[PET-OMat-S (machine-learned potential)] monoclinic Al₃InGa₂Te₆ (Cm): incompressibility = 19 GPa